Computed values

Formula & Space group & System & Method & Remark & Result \\
\hline
HfAl & Cmcm & 0.2 at.% excess Hf & r2SCAN + dilute-defect thermodynamics & this method missed its lab check on diffusion in compounds; a lower path may exist & effective activation energy for diffusion via Al vacancies along the b axis at 300 °C (formation + migration) 7.06 eV; effective activation energy for diffusion via Hf vacancies along the b axis at 300 °C (formation + migration) 5.95 eV; Arrhenius activation energy of Db for the Al antisite-vacancy pair at 300 °C, including defect formation and migration 8.29 eV; Arrhenius activation energy of Db for the Hf antisite-vacancy pair at 300 °C, including defect formation and migration 3.80 eV; total effective activation energy along b for diffusion by vacancy pairs (divacancies) at 300 °C, formation plus migration 7.03 eV; Ea^eff (Hf_i, b axis, 300 °C), formation + migration 5.30 eV \\
Al₃Zr (zirconium trialuminide) & I4/mmm & 0.2 at.% excess Zr, D023 structure & RPBE + dilute-defect thermodynamics & the same calculation in r2SCAN missed its lab check on diffusion in compounds & effective activation energy for Al-vacancy-mediated diffusion in the basal plane at 300 °C (formation + migration) 1.96 eV; effective activation energy for Zr-vacancy-mediated diffusion in the basal plane at 300 °C (formation + migration) 5.79 eV; effective activation energy for diffusion in the basal plane via the Zr antisite-vacancy pair at 300 °C (formation + migration) 2.08 eV; effective activation energy for Al interstitial-mediated diffusion in the basal plane at 300 °C (formation + migration) 3.27 eV; effective activation energy for Zr interstitial-mediated diffusion in the basal plane at 300 °C (formation + migration) 3.96 eV \\
Al₃Ti (titanium trialuminide) & I4/mmm & 0.2 at.% excess Al, D022 structure & r2SCAN + dilute-defect thermodynamics & this method missed its lab check on diffusion in compounds & effective activation energy for Al-vacancy-mediated diffusion in the basal plane at 300 °C (formation + migration) 3.64 eV; effective activation energy for Ti-vacancy-mediated diffusion in the basal plane at 300 °C (formation + migration) 3.36 eV; effective activation energy for diffusion in the basal plane via the Al antisite-vacancy pair at 300 °C (formation + migration) 3.70 eV; effective activation energy for divacancy-mediated diffusion in the basal plane at 300 °C (formation + migration) 4.21 eV; effective activation energy for Al interstitial-mediated diffusion in the basal plane at 300 °C (formation + migration) 3.07 eV; effective activation energy for Ti interstitial-mediated diffusion in the basal plane at 300 °C (formation + migration) 6.50 eV \\
Re₂Al & I4/mmm & 0.2 at.% excess Al & PBEsol + dilute-defect thermodynamics & the same calculation in r2SCAN missed its lab check on diffusion in compounds & effective activation energy for Al-vacancy-mediated diffusion in the basal plane at 300 °C (formation + migration) 7.06 eV; effective activation energy for diffusion in the basal plane via the Al antisite-vacancy pair at 300 °C (formation + migration) 3.65 eV; effective activation energy for diffusion in the basal plane via the Re antisite-vacancy pair at 300 °C (formation + migration) 9.82 eV \\
Mo3Al & Pm-3n & 0.2 at.% excess Mo & RPBE + dilute-defect thermodynamics & the same calculation in r2SCAN missed its lab check on diffusion in compounds & Ea,eff(V_Al, 300 °C), formation plus migration 5.74 eV; Ea,eff(V_Mo, 300 °C), formation plus migration 4.69 eV; effective activation energy for diffusion via the Al antisite-vacancy pair at 300 °C (formation + migration) 8.19 eV; effective activation energy for diffusion via the Mo antisite-vacancy pair at 300 °C (formation + migration) 5.44 eV; Q_eff (300 °C, Al interstitial, formation + migration) 7.75 eV; Q_eff (300 °C, Mo interstitial, formation + migration) 7.14 eV \\
Al3Ni & Pnma & 0.2 at.% excess Al & PBEsol + dilute-defect thermodynamics & the same calculation in r2SCAN missed its lab check on diffusion in compounds & effective activation energy for diffusion via Al vacancies along the b axis at 300 °C (formation + migration) 2.46 eV; effective activation energy for diffusion via Ni vacancies along the b axis at 300 °C (formation + migration) 2.28 eV; Ea^eff (Al_i, b axis, 300 °C), formation + migration 2.15 eV; Ea^eff (Ni_i, b axis, 300 °C), formation + migration 3.00 eV \\
Zr₃Al & Pm3̄m & 0.2 at.% excess Zr & PBEsol + dilute-defect thermodynamics & the same calculation in r2SCAN missed its lab check on diffusion in compounds & Ea,eff(V_Al, 300 °C), formation plus migration 3.83 eV; Ea,eff(V_Zr, 300 °C), formation plus migration 3.41 eV; effective activation energy for diffusion via the Al antisite-vacancy pair at 300 °C (formation + migration) 5.06 eV; Q_eff (300 °C, Al interstitial, formation + migration) 4.77 eV; Q_eff (300 °C, Zr interstitial, formation + migration) 4.67 eV \\
Os₂Al₃ & I4/mmm & 0.2 at.% excess Al & RPBE + dilute-defect thermodynamics & the same calculation in r2SCAN missed its lab check on diffusion in compounds; uses lower magnetic states in which it wasn't relaxed & effective activation energy for Al-vacancy-mediated diffusion in the basal plane at 300 °C (formation + migration) 3.56 eV; effective activation energy for diffusion in the basal plane via the Al antisite-vacancy pair at 300 °C (formation + migration) 2.61 eV; effective activation energy for diffusion in the basal plane via the Os antisite-vacancy pair at 300 °C (formation + migration) 6.04 eV; effective activation energy for Al interstitial-mediated diffusion in the basal plane at 300 °C (formation + migration) 4.30 eV \\
OsAl & Pm3̄m & 0.2 at.% excess Os & RPBE + dilute-defect thermodynamics & the same calculation in r2SCAN missed its lab check on diffusion in compounds; uses lower magnetic states in which it wasn't relaxed & Ea,eff(V_Al, 300 °C), formation plus migration 4.36 eV; Ea,eff(V_Os, 300 °C), formation plus migration 4.58 eV; effective activation energy for diffusion via the Al antisite-vacancy pair at 300 °C (formation + migration) 6.38 eV; Q_eff (300 °C, Os interstitial, formation + migration) 5.50 eV \\
Pd₂Al₃ & P3̄m1 & 0.2 at.% excess Pd & PBEsol + dilute-defect thermodynamics & the same calculation in r2SCAN missed its lab check on diffusion in compounds & apparent activation energy for diffusion parallel to c by the Al vacancy mechanism at 300 °C, formation and migration energies combined 2.78 eV; effective diffusion activation energy, interstitial Al, c direction, 300 °C, including formation and migration contributions 1.23 eV \\
CuAl & C2/m & 0.2 at.% excess Cu, cell with β = 125° & RPBE + dilute-defect thermodynamics & the same calculation in r2SCAN missed its lab check on diffusion in compounds & apparent activation energy for diffusion parallel to c by the Al vacancy mechanism at 300 °C, formation and migration energies combined 1.46 eV; apparent activation energy for diffusion parallel to c by the Cu vacancy mechanism at 300 °C, formation and migration energies combined 1.65 eV; effective diffusion activation energy, interstitial Al, c direction, 300 °C, including formation and migration contributions 2.00 eV; effective diffusion activation energy, interstitial Cu, c direction, 300 °C, including formation and migration contributions 1.62 eV \\
Ru₂Al₃ & I4/mmm & 0.2 at.% excess Al & r2SCAN + dilute-defect thermodynamics & this method missed its lab check on diffusion in compounds; a lower path may exist; uses lower magnetic states in which it wasn't relaxed & apparent activation energy for diffusion parallel to c by the Al vacancy mechanism at 300 °C, formation and migration energies combined 5.17 eV; apparent activation energy for diffusion parallel to c by the Ru vacancy mechanism at 300 °C, formation and migration energies combined 7.60 eV; total effective activation energy Qc for diffusion parallel to the c axis by the Ru antisite/vacancy defect pair at 300 °C, sum of formation and migration terms 9.00 eV; effective Ea of diffusion by the divacancy mechanism at 300 °C, c direction, sum of formation and migration energies 5.66 eV; effective diffusion activation energy, interstitial Al, c direction, 300 °C, including formation and migration contributions 6.48 eV; effective diffusion activation energy, interstitial Ru, c direction, 300 °C, including formation and migration contributions 7.87 eV \\
Pt₂Al₃ & P3̄m1 & 0.2 at.% excess Al & PBEsol + dilute-defect thermodynamics & the same calculation in r2SCAN missed its lab check on diffusion in compounds & apparent activation energy for diffusion parallel to c by the Al vacancy mechanism at 300 °C, formation and migration energies combined 3.66 eV; effective diffusion activation energy, interstitial Al, c direction, 300 °C, including formation and migration contributions 1.14 eV \\
Al₃Nb (niobium trialuminide) & I4/mmm & 0.2 at.% excess Al, D022 structure & PBEsol + dilute-defect thermodynamics & the same calculation in r2SCAN missed its lab check on diffusion in compounds & effective activation energy for Al-vacancy-mediated diffusion in the basal plane at 300 °C (formation + migration) 3.46 eV; effective activation energy for diffusion in the basal plane via the Al antisite-vacancy pair at 300 °C (formation + migration) 4.72 eV; effective activation energy for diffusion in the basal plane via the Nb antisite-vacancy pair at 300 °C (formation + migration) 7.61 eV; effective activation energy for Al interstitial-mediated diffusion in the basal plane at 300 °C (formation + migration) 4.29 eV \\
Al2Ti & Cmmm & 0.2 at.% excess Ti, with the a axis shorter than b & RPBE + dilute-defect thermodynamics & the same calculation in r2SCAN missed its lab check on diffusion in compounds & apparent activation energy for diffusion parallel to c by the Al vacancy mechanism at 300 °C, formation and migration energies combined 2.21 eV; total effective activation energy Qc for diffusion parallel to the c axis by the Al antisite/vacancy defect pair at 300 °C, sum of formation and migration terms 6.69 eV; total effective activation energy Qc for diffusion parallel to the c axis by the Ti antisite/vacancy defect pair at 300 °C, sum of formation and migration terms 2.36 eV; effective diffusion activation energy, interstitial Al, c direction, 300 °C, including formation and migration contributions 4.01 eV \\